First-principles data

| Compound | System | Method | Remark | Isotropic hyperfine parameter a for In-115 [MHz] | Smallest-magnitude eigenvalue of the In-115 hyperfine matrix [MHz] | ¹¹⁵In HFCC (intermediate-magnitude principal component) [MHz] | A_max(¹¹⁵In) (hyperfine principal value of largest magnitude) [MHz] |
|---|---|---|---|---|---|---|---|
| amorphous InGaZnO4 | In atom (neighbours O at 2.07, 2.16, 2.21 and 2.21 Å; nearest metal In at 3.08 Å; 1.99 Å from the defect) with the most spin in its sphere at an O vacancy (charge +1; the missing O was bonded to 3 In and 1 Ga; nearest metals In at 2.0 Å, In at 2.1 Å, In at 2.4 Å, Ga at 2.4 Å and Ga at 2.9 Å) | HSE06 on r²SCAN geometries | not checked against measurements; a learned potential made the glass; this method's Ga and In couplings were 30 to 70% too small in two measured radicals; the isotropic part lacks core polarization; this form is never the stable one in HSE06 | 4599 | 4497 | 4502 | 4799 |